DFT results

iron pyrite (FeS₂) by PBEsol (remark: doubtful: the gap is so narrow that the bands may be inverted) -> direction-averaged hole mass mh (harmonic mean) 1.677 m_e
SnPtS₄ [P3̄m1, no. 164], (0001) plane strained biaxially by +2.25% by PBE+D3(BJ) -> direction-averaged hole mass mh (harmonic mean) 0.907 m_e, strain-induced change in total energy 10.49 meV atom⁻¹, average in-plane normal stress (+ tensile, − compressive) 3.720 GPa
SnPbSSe, two-dimensional crystal, in-plane strain: +1.5%, biaxial by LDA -> direction-averaged hole mass mh (harmonic mean) 0.185 m_e, strain-induced change in total energy 4.784 meV atom⁻¹, mean in-plane 2D stress (positive = tensile) 1.243 N/m
zinc silicon nitride (ZnSiN₂) [R3m, no. 160], at a pressure of 15 GPa by r2SCAN -> direction-averaged hole mass mh (harmonic mean) 0.741 m_e